1. the gas-phase ion-pair formation e⁻ + ZrCl3(OAc) → ZrCl2(OAc)⁺ + Cl⁻ + e⁻: PBE0-D3(BJ)//ωB97X-D3(BJ) (remark: not checked against measurements) reaction threshold energy from thermochemistry at 0 K 7.84 eV
2. two-atom system of uncharged K and Sc in free space, most stable electronic state found within the spin-unrestricted approach: scalar-relativistic r2SCAN spin-squared expectation value ⟨S²⟩ at 0.5 Å 1.00, spin-squared expectation value ⟨S²⟩ at 0.6 Å 2.00, spin-squared expectation value ⟨S²⟩ at 0.7 Å 2.00, spin-squared expectation value ⟨S²⟩ at 0.8 Å 6.00, spin-squared expectation value ⟨S²⟩ at 0.9 Å 6.01, spin-squared expectation value ⟨S²⟩ at 1 Å 6.01
3. monoclinic ZrO$_{2}$, vacancy-mediated nitrogen diffusion on the oxygen sublattice, path: the lowest for long-range travel within one plane, charge +1: HSE06 hybrid DFT (remark: a rival form or path lies close; not checked against measurements) lowest eigenvalue of the saddle-point elastic dipole tensor relative to the orientation-averaged ground state (positive for lattice expansion) -5.6 eV, ΔP$_{2}$ (ΔP$_{1}$ ≤ ΔP$_{2}$ ≤ ΔP$_{3}$), principal values of the saddle-point elastic dipole minus the orientation-averaged ground-state dipole, positive = expansive 0.6 eV, largest eigenvalue of ΔP$_{ij}$ = P$_{ij}$(saddle) − ⟨P$_{ij}$(ground state)⟩ averaged over orientations (positive for lattice expansion) 2.9 eV
4. amorphous Al$_{2}$O$_{3}$ with 7.2 OH per square nanometre, following O-H* + MoOCl$_{4}$ → O-MoOCl$_{3}$* + HCl, reaction MoOCl3* + H2 → MoHCl3(OH)*, in-plane cell area 1.11 nm²: r2SCAN+rVV10 (remark: one patch of a glass that a learned potential made; the slab has a lower form) H–O separation at the saddle point for the bond that forms 1.15 angstrom, Mo–H separation at the saddle point for the bond that forms 1.87 angstrom, H-H distance at the transition state, for a bond that the reaction breaks 1.22 angstrom, minimum possible magnitude of the transition state's imaginary frequency 1342 cm-1
5. H$_{2}$O$_{2}$ on Mo(110) bearing a (2×1) half layer of O at threefold sites, coverage 0.89 × 10¹⁴ cm⁻², molecular state: r2SCAN+rVV10 (remark: not checked against measurements; at best metastable, as a reacted form is lower in r2SCAN+rVV10) adsorbate binding energy E$_{b}$ (more negative = stronger binding) -0.97 eV
6. gas-phase reaction cyclo[CH(CH(CH3)2)CH2CH2CH(CH3)CH2CH2] → cyclo[CH(CH(CH3)2)CH2CH2CH(CH3)CHCH] + H2: r2SCAN-D4//PBE0-D3(BJ) (remark: not checked against measurements) molar reaction enthalpy at 298 K 115.3 kJ mol⁻¹
7. otherwise clean GaN(10-10), with one Al atom in the nearest like top site that isn't bonded to the site, reaction H* + H* → H2(g) (recombinative desorption) at two bonded surface atoms (Ga-H and N-H), in-plane supercell area 1.32 nm²: RPBE//r2SCAN+rVV10 (remark: r2SCAN+rVV10 missed its lab check on barriers) activation energy E$_{a}$ 2.41 eV, ΔE‡_rev (adsorbed products) 0.79 eV
8. reaction Ru(PF3)* → Ru* + PF3* on Ru(0001) precovered with 5.9 CO per nm², slab cell with a surface area of 1.02 nm²: harmonic transition-state theory on optB88-vdW//rev-vdW-DF2 (remark: the same calculation in rev-vdW-DF2 missed its lab check on clean surfaces' barriers) decadic logarithm of the forward rate coefficient in s⁻¹ at 200 °C 8.8, decadic logarithm of the forward rate coefficient in s⁻¹ at 300 °C 9.4, decadic logarithm of the forward rate coefficient in s⁻¹ at 400 °C 9.8, common logarithm of the rate constant of the back reaction in s⁻¹ per site, at 300 °C and unit coverages 7.7
9. a Ge dangling bond (backed by two Ge and one Si) near the interface of SiO2 on relaxed Si0.25Ge0.75(001), 0.5 Å into the Si0.25Ge0.75 from interface 2, total charge 0, reaction: Ge• + H2 → Ge-H + H: HISS (remark: one path at one site in one model; the released atom ends up bonded, not free; more than one step, with one saddle converged; the same calculation in HSE06 missed its lab check) energy of the transition state with respect to the neutral dangling bond plus free H$_{2}$ 1.35 eV
10. Σ19 (116)[1-10] symmetric tilt grain boundary in rock-salt MgO: r2SCAN meta-GGA (remark: not checked against measurements) work of separation, W$_{sep}$ 1.17 J m⁻²
11. GaP model cluster Ga(OH)$_{2}$(H$_{2}$O)-PH$_{2}$ at the third transition state of its gallium–phosphorus bond cleavage by HF in aqueous medium, 3 further explicit waters, etchant at 1 mol/L, a path on which the metal first binds the new group; at this point: Ga-P breaks: B3LYP-D4/C-PCM length of the Ga–P bond to the leaving group 3.146 angstrom, absolute value of the imaginary frequency 46 cm-1
12. tetragonal (P42/nmc) Hf0.5Zr0.5O2 with Y on 12.5% of the cation sites and W on 6.25% of the cation sites, stress-free, one quasi-random Hf13Zr13Y4W2O64 cell: r2SCAN+rVV10 (remark: not checked against measurements; the tetragonal cell is distorted, and is tetragonal only on average) bulk modulus (Voigt–Reuss–Hill average) 125 GPa, modulus of rigidity (Hill average) 58 GPa
13. wurtzite ZnO [P6$_{3}$mc], nitrogen incorporated on the oxygen sublattice adjacent to an oxygen monovacancy, minimum-energy configuration at every charge state: HSE06 hybrid DFT (remark: its two charges lie on unlike sites or axes; not checked against measurements) thermodynamic transition level ε(+1/-1) relative to the valence band maximum at a hydrostatic volumetric strain of -1.5% 2.054 eV, thermodynamic transition level ε(+1/-1) relative to the valence band maximum at a hydrostatic volumetric strain of +1.5% 2.311 eV, thermodynamic transition level ε(+1/-1) relative to the valence band maximum under -2% biaxial strain in the (001) plane 1.948 eV, thermodynamic transition level ε(+1/-1) relative to the valence band maximum under +2% biaxial strain in the (001) plane 2.424 eV, (+1/-1) charge transition level above the VBM at -1% strain under uniaxial stress along [100], most favorable defect orientation 2.138 eV, (+1/-1) charge transition level above the VBM at +1% strain under uniaxial stress along [100], most favorable defect orientation 2.207 eV
14. the reaction Al(CH3)2Cl* → Al(CH3)Cl* + CH3* on Al-terminated RuAl(100): harmonic transition-state theory on r2SCAN+rVV10//rev-vdW-DF2 (remark: the same calculation in rev-vdW-DF2 missed its lab check on barriers) decadic logarithm of the forward rate coefficient in s⁻¹ at 200 °C 0.5, decadic logarithm of the forward rate coefficient in s⁻¹ at 300 °C 2.7, decadic logarithm of the forward rate coefficient in s⁻¹ at 400 °C 4.3, common logarithm of the rate constant of the back reaction in s⁻¹ per site, at 300 °C and unit coverages 6.8, log10 of the probability of reaction per surface impingement from the gas at 300 °C -0.1
15. gaseous Mo(NMe2)2, name: bis(dimethylamido)molybdenum: PBE0-D3(BJ)//ωB97X-D3(BJ) (remark: not checked against measurements) VIE 6.42 eV, first adiabatic ionization energy 5.78 eV, vertical first electron affinity 0.21 eV, adiabatic electron affinity EA_ad 0.31 eV, vertical detachment energy of the anion 0.30 eV
16. pristine Ir(111), surface Ir atom (bonded to H and 9 Ir, and to Si of the adsorbate; 0.2 Å above the adsorbate-free surface's top heavy atom; one of 3 alike) beside reacted SiH3(NMe2) (split into C2H6NSi (on Ir) and 3 × H (on Ir)), 0.98 nm⁻² coverage: PBEsol ΔSCF on r2SCAN+rVV10 geometries (remark: its lab check passed, but had no case like this; other products may be lower) Ir 4f7/2 core-electron binding energy (CEBE) from E$_{F}$ on a scale anchored to one measured line 60.73 eV, binding energy offset of the iridium 4f7/2 photoemission peak from the substrate's own peak -0.08 eV
17. two-atom system of uncharged Be and Rb in free space, most stable electronic state found within the spin-unrestricted approach: scalar-relativistic r2SCAN spin-squared expectation value ⟨S²⟩ at 0.8 Å 3.76, spin-squared expectation value ⟨S²⟩ at 0.9 Å 0.76, spin-squared expectation value ⟨S²⟩ at 1 Å 0.77, spin-squared expectation value ⟨S²⟩ at 1.1 Å 3.75, spin-squared expectation value ⟨S²⟩ at 1.2 Å 3.75, spin-squared expectation value ⟨S²⟩ at 1.3 Å 3.75
18. gas-phase dissociative ionization e⁻ + BF3(NHMe2) → BF2(NHMe2) + F⁺ + 2 e⁻: CCSD(T)//ωB97X-D3(BJ) (remark: not checked against measurements) reaction threshold energy from thermochemistry at 0 K 24.74 eV
19. a-SiO$_{2}$ with an OH site density of 4.1 sites/nm², reaction Ru(tmm)(CO)3 → Ru(tmm)(CO)2* + CO (Ru(tmm)(CO)3 = tricarbonyl(trimethylenemethane)ruthenium) at a full inhibitor layer of CF3COOH (bound by CF3COOH + OH* → C2O2F3* + H2O; 3.4 per nm²), less one molecule per cell,, supercell area 1.45 nm², p$_{gas}$ = 10 Pa: transition-state theory on HSE06-D3(BJ)//r2SCAN+rVV10 (remark: not checked against measurements; an unconfirmed saddle; one patch of a glass that a learned potential made; the slab has a lower form; with estimated vibrations) log10 of the net turnover frequency in s⁻¹ at 150 °C, neglecting competing reactions -18.5, log10 of the net turnover frequency in s⁻¹ at 250 °C, neglecting competing reactions -15.3, log10 of the net turnover frequency in s⁻¹ at 350 °C, neglecting competing reactions -13.1
20. Cu [Fm$\bar{3}$m], Ag impurity on the (100) surface, unreconstructed vicinal (9 $\bar{1}$ 1) surface, steps along [011], terrace width 11.4 Å, one Ag per 7.6 Å of step length, Ag adatom at a terrace site: DFT (PBEsol) (remark: converged only to about 0.04 eV) work function minus that of the bare surface -0.30 eV
21. the gas-phase dissociation Zr(NHMe)4 → Zr(NHMe)3 + NHMe: r2SCAN-D4//ωB97X-D3(BJ) (remark: not checked against measurements) D_0 3.66 eV
22. AlN(0001) with 0.75 ML NH$_{2}$ + 0.25 ML NH$_{3}$ on the surface Al atoms, reaction N-H* + Hf(OiPr)4 → N-Hf(OiPr)3* + iPrOH (Hf(OiPr)4 = tetraisopropoxohafnium), in-plane cell area 1.00 nm²: r2SCAN+rVV10 (remark: crowded by its periodic images; the polar slab has an unscreened field) H–O separation at the saddle point for the bond that forms 1.01 angstrom, Hf–N separation at the saddle point for the bond that forms 2.84 angstrom, N–H separation at the saddle point for the bond that breaks 1.60 angstrom, Hf–O separation at the saddle point for the bond that breaks 2.30 angstrom, minimum possible magnitude of the transition state's imaginary frequency 45 cm-1, ΔE$_{ZPE}$ of the transition state with respect to the isolated reactants 0.02 eV
23. clean Si(001)-2x1, one Ge in the nearest non-bonded like site of the top layer, reaction PH3(g) → PH2* + H* (dissociative adsorption) at the two atoms of one dimer (bare Si and bare Si), in-plane supercell area 2.36 nm²: HSE06-D3(BJ)//r2SCAN+rVV10 (remark: not checked against measurements; the adsorbed state is at another site) adsorption energy prior to reaction, negative for binding -1.48 eV
24. a-In-Zn-O (cation ratio In:Zn = 1:3), Zn atom (neighbours O at 2.06, 2.06, 2.07, 2.11 and 2.12 Å; H at 2.13 Å; nearest metal Zn at 2.77 Å; 2.13 Å from the defect) at interstitial H (charge 0; as H on metal; nearest metals Zn at 1.7 Å, Zn at 2.1 Å, Zn at 2.8 Å, Zn at 3.0 Å and Zn at 3.1 Å): LAK on r2SCAN geometries (remark: a learned potential made the glass; the structure isn't a minimum in HSE06; this form is never the stable one in HSE06) local s spin magnetization inside the PAW sphere -0.004 electrons, spin-up minus spin-down p occupancy of the atom's PAW sphere -0.003 electrons, d spin density integrated over the atom's PAW sphere 0.014 electrons